Computed values

- FeNi2Cu (P4/mmm), on the lattice of FePd2Cu: TM average DOS within approximately ±0.2 eV of the Fermi level 0.902 states/eV per atom, avg. Fermi velocity vF 3.346 10⁵ m/s, DOS spin polarization near EF -60.16 %, largest local spin magnetic moment μ_spin 2.982 μB
- tetragonal AgScMg2 (P4mm), on the lattice of Mg2ScCu: r2SCAN+SOC average DOS within approximately ±0.2 eV of the Fermi level 0.513 states/eV per atom, avg. Fermi velocity vF 6.142 10⁵ m/s